r²SCAN run on silica (P3_121, no. 152), low-quartz structure, stretched by the same strain along both in-plane axes of (11-20), thickness free to change finished: biaxial modulus in the linear elastic regime = 105 GPa
r²SCAN run on Ir (Fm-3m), in biaxial tension in (111), equal strains in the plane, free along its normal finished: biaxial modulus in the linear elastic regime = 843 GPa
r²SCAN run on cobalt disilicide (Fm-3m, no. 225), fluorite structure, equibiaxial tensile strain in the (110) plane, relaxed along the plane normal finished: biaxial modulus in the linear elastic regime = 338 GPa
r²SCAN run on aluminum nitride (P6_3mc, no. 186), wurtzite phase, (11-20) biaxial tension, equal in-plane strains, zero stress normal to the plane finished: biaxial modulus in the linear elastic regime = 432 GPa
r²SCAN run on aluminum (Fm-3m, no. 225), under equibiaxial tensile strain in the (111) plane, relaxed along the normal finished: biaxial modulus in the linear elastic regime = 172 GPa
r²SCAN run on gallium nitride (P6_3mc, no. 186), wurtzite phase, (0001) biaxial tension, equal in-plane strains, zero stress normal to the plane finished: biaxial modulus in the linear elastic regime = 447 GPa
r²SCAN run on tungsten (Im-3m, no. 229), under equibiaxial tensile strain in the (111) plane, relaxed along the normal finished: biaxial modulus in the linear elastic regime = 575 GPa
r²SCAN run on titanium nitride (Fm-3m, no. 225), under equibiaxial tensile strain in the (110) plane, relaxed along the normal finished: biaxial modulus in the linear elastic regime = 632 GPa